First-principles data

r2SCAN run on monoclinic MgAl2TeO6 (C2/c) finished: magnitude of the Al quadrupole coupling constant = 6.36 MHz, position of the highest-frequency peak in the aluminum NQR spectrum = 1.69 MHz, Vzz(Te) = -32.8 ×10²¹ V/m², (Vxx − Vyy)/Vzz at the Te site = 0.62
r2SCAN run on Lu2Ru2O7 (Fd-3m) finished: magnitude of the Ru quadrupole coupling constant = 165 MHz, position of the highest-frequency peak in the ruthenium NQR spectrum = 49.5 MHz
r2SCAN run on monoclinic Ca6AsN2Br3 (C2/m) finished: magnitude of the N quadrupole coupling constant = 0.514 MHz, position of the highest-frequency peak in the nitrogen NQR spectrum = 0.389 MHz
r2SCAN+rVV10 run on hexagonal KMo3Te3 (P6_3/m) finished: magnitude of the Mo quadrupole coupling constant = 3.66 MHz, position of the highest-frequency peak in the molybdenum NQR spectrum = 1.06 MHz, Vzz(Te) = -18.0 ×10²¹ V/m², (Vxx − Vyy)/Vzz at the Te site = 0.77
r2SCAN run on orthorhombic GaCr2V2S8 (Imm2) finished: magnitude of the Cr quadrupole coupling constant = 5.05 MHz, position of the highest-frequency peak in the chromium NQR spectrum = 2.60 MHz, Vzz(V) = 0.97 ×10²¹ V/m², (Vxx − Vyy)/Vzz at the V site = 0.36, magnitude of the V quadrupole coupling constant = 1.21 MHz, position of the highest-frequency peak in the vanadium NQR spectrum = 0.257 MHz
r2SCAN run on orthorhombic KIO2F2 (Pca2_1) finished: magnitude of the I quadrupole coupling constant = 1134 MHz, position of the highest-frequency peak in the iodine NQR spectrum = 305 MHz
r2SCAN run on monoclinic La2V2N3 (C2/m) finished: magnitude of the V quadrupole coupling constant = 8.01 MHz, position of the highest-frequency peak in the vanadium NQR spectrum = 1.63 MHz
r2SCAN run on Ca2BiIrO8 (Cmmm) finished: magnitude of the Bi quadrupole coupling constant = 582 MHz, position of the highest-frequency peak in the bismuth NQR spectrum = 89.7 MHz
r2SCAN+U run on trigonal BiNiPaO6 (P312) finished: magnitude of the Ni quadrupole coupling constant = 0.675 MHz, position of the highest-frequency peak in the nickel NQR spectrum = 0.337 MHz, Vzz(O) = 8.36 ×10²¹ V/m², (Vxx − Vyy)/Vzz at the O site = 0.79, magnitude of the O quadrupole coupling constant = 5.18 MHz, position of the highest-frequency peak in the oxygen NQR spectrum = 1.42 MHz
r2SCAN run on rhombohedral MgIn2HfO6 (R3) finished: magnitude of the Hf quadrupole coupling constant = 734 MHz, position of the highest-frequency peak in the hafnium NQR spectrum = 157 MHz
r2SCAN+rVV10 run on monoclinic Rb(NH3)2I (C2/c) finished: magnitude of the N quadrupole coupling constant = 3.83 MHz, position of the highest-frequency peak in the nitrogen NQR spectrum = 2.90 MHz, Vzz(I) = 4.97 ×10²¹ V/m², (Vxx − Vyy)/Vzz at the I site = 0.28, magnitude of the I quadrupole coupling constant = 82.6 MHz, position of the highest-frequency peak in the iodine NQR spectrum = 24.4 MHz
r2SCAN run on tetragonal ordered Hf0.5Ti0.5Al (P4/mmm) finished: magnitude of the Ti quadrupole coupling constant = 16.2 MHz, position of the highest-frequency peak in the titanium NQR spectrum = 3.47 MHz, Vzz(Al) = -2.46 ×10²¹ V/m², (Vxx − Vyy)/Vzz at the Al site = 0.00, magnitude of the Al quadrupole coupling constant = 8.73 MHz, position of the highest-frequency peak in the aluminum NQR spectrum = 2.62 MHz
r2SCAN run on hexagonal TiNbCAs (P6_3mc) finished: magnitude of the Nb quadrupole coupling constant = 6.41 MHz, position of the highest-frequency peak in the niobium NQR spectrum = 1.07 MHz, Vzz(C) = 0.21 ×10²¹ V/m², (Vxx − Vyy)/Vzz at the C site = 0.00, Vzz(As) = -6.25 ×10²¹ V/m², (Vxx − Vyy)/Vzz at the As site = 0.00
r2SCAN+rVV10 run on triclinic C9H11NOS (P-1) finished: magnitude of the N quadrupole coupling constant = 3.78 MHz, position of the highest-frequency peak in the nitrogen NQR spectrum = 3.25 MHz, Vzz(S) = 22.6 ×10²¹ V/m², (Vxx − Vyy)/Vzz at the S site = 0.92, magnitude of the S quadrupole coupling constant = 37.9 MHz, position of the highest-frequency peak in the sulfur NQR spectrum = 21.5 MHz
r2SCAN run on hexagonal La2NiAs2 (P6_3/mmc) finished: magnitude of the Ni quadrupole coupling constant = 23.4 MHz, position of the highest-frequency peak in the nickel NQR spectrum = 11.7 MHz
r2SCAN run on tetragonal Ti4Bi2N (I4/mmm) finished: magnitude of the N quadrupole coupling constant = 0.985 MHz, position of the highest-frequency peak in the nitrogen NQR spectrum = 0.739 MHz